Simulation summary

Ba2TeSe in R-3m, (10-11) surface, ending in half a plane of Se over Ba, from the bulk band edges by hybrid DFT (HSE06) -> electron affinity 2.78 eV
(100)-oriented calcium-ferrite-type CaGa2O4 surface in Pnma, Ca termination above O, from the bulk band edges by DFT (r2SCAN) -> electron affinity 1.29 eV